Computed values

compound, symmetry, system, functional, remark, result, measured
rock-salt silver chloride(001) slab, -, slab thickness = 16.3 Å, PW91, -, CBM depth below vacuum 4.34 eV, AgCl (Fm-3m): electron affinity 3 eV
orthorhombic Nb1 O8 Ti3, No. 65, "substitutional In on the Ti site (site 1 of 2), 1-in-6 replacement", r2SCAN, doubtful, N(E) within ~0.4 eV of EF 0.221 states/eV per atom, -
tetragonal Hf1 O8 Zr3, No. 111, "neutral Cu interstitial defect, calculated in a cell of 24 atoms", PBEsol, -, greatest distance moved by any host atom 0.182 Å, -
orthorhombic Al3 As5 In2(100) slab, No. 44, slab thickness = 8.3 Å, LDA, doubtful: it includes the strain energy of another functional's geometry, specific surface energy 0.79 J/m², -
Mn3Pt, P63/mmc, "(10-10) surface, 8.9 Å film", LDA, doubtful, density of states at the Fermi level 0.863 states/eV per atom, -
GaSb, P3m1, "neutral Ga-on-Sb antisite, 36-atom cell, Ga-rich", PBE, doubtful, energy of formation 0.68 eV, -
orthorhombic Ge1 Si3, No. 63, "substitutional P on the Si site (next to 1 Ge and 3 Si), 1-in-24 replacement", PBEsol, -, ΔE_sub 0.19 eV, -
triclinic Al3 In1 O8 Zn2, No. 1, "neutral O vacancy (site 5 of 8), calculated in a cell of 28 atoms", PBEsol, -, mean outward relaxation of the nearest neighbours around the defect -0.086 Å; greatest distance moved by any host atom 0.267 Å, -
monoclinic La2 O8 Sb1 Ta1, No. 8, -, r2SCAN, doubtful, harmonic mean of the directional hole effective masses 2.421 m0, -
t-zirconia(100) slab, -, slab thickness = 9.1 Å, PBEsol, doubtful: it includes the strain energy of another functional's geometry, specific surface energy 1.51 J/m², "ZrO2 (tetragonal, P42/nmc): mean surface energy 0.9 J/m² (powder, nanostructure, surface enthalpy, nanocrystalline, area from XRD crystallite size, oxide melt solution calorimetry)"
rhombohedral Sb2 Se1 Te2, No. 166, "two-dimensional structure, 1-layer", r²SCAN+D4, doubtful, CBM depth below vacuum 4.02 eV, -
HfCoNiSi2, I-4m2, "(100) surface, 5.6 Å film", PET-OMat-S (machine-learned potential), -, specific surface energy 2.23 J/m², -
trigonal Mg2 O3 Zn1(11-20) slab, No. 164, slab thickness = 9.0 Å, PBE+U, doubtful: it includes the strain energy of another functional's geometry, specific surface energy 1.94 J/m², -
monoclinic Fe5 Mn1, No. 10, -, PET-OMat-S (machine-learned potential), -, volume 11.2 Å^3/atom, -
monoclinic Al1 Ga2 N6 Sc3, No. 8, "substitutional S on the N site (site 4 of 6), 1-in-18 replacement", PBE, "doubtful: the moment doesn't fit the electron count, so bands are partly filled on this k-mesh", total spin magnetic moment of the cell 0.782 μ_B; maximum local spin moment 0.077 μ_B, -
trigonal Se3 Te1 W2, No. 156, "neutral Te vacancy, 24 atoms per supercell, pure elements as reference", SevenNet-0 (machine-learned potential), doubtful: it includes the strain energy of another functional's geometry, energy of formation 1.59 eV, -
tetragonal Co1 Fe2 Mn1(110) slab, No. 99, slab thickness = 4.0 Å, r2SCAN, -, magnetization M 2.92 μB/atom, -
GeSi3C3Sn, P3m1, "neutral Sn-on-Ge antisite, 32-atom cell, from the pure elements", PBE+D3(BJ), doubtful: it includes the strain energy of another functional's geometry, energy of formation 1.53 eV, -
cubic Laves phase LuFe2, -, "substitutional Ru on the Fe site, 1-in-16 replacement", PBE, -, a-axis length 7.167 Å; mean distance between the dopant and its 6 nearest neighbours 2.583 Å; change in average atomic volume 1.139 %, -
pyrite-type palladium diselenide, -, "neutral Se vacancy, 24-atom cell, Pd-rich growth conditions", MACE-MPA-0 (machine-learned potential), -, energy of formation 0.42 eV, -
monoclinic Ge1 Pt2 Si1(010) slab, No. 11, slab thickness = 5.5 Å, PBEsol, -, ⟨dNN⟩ 2.405 Å; distance between the top and bottom atomic planes of the slab 3.836 Å; minimum distance between any two atoms 2.355 Å, -
tetragonal Al1 I2 Pd4 Ru1, No. 139, "two-dimensional structure, 1-layer", rev-vdW-DF2, doubtful: it includes the strain energy of another functional's geometry, formation energy per atom -0.30 eV per atom, -
rhombohedral Cd1 Mg1 S1 Te1(11-20) slab, No. 160, slab thickness = 4.3 Å, RPBE+D3, -, E_vac − E_VBM 5.91 eV, -
rock-salt ZnO, Fm-3m, "(001) surface, 10.7 Å film", PBEsol, -, E_vac − E_VBM 5.16 eV, ZnO (P63mc): ionisation energy 7.92 eV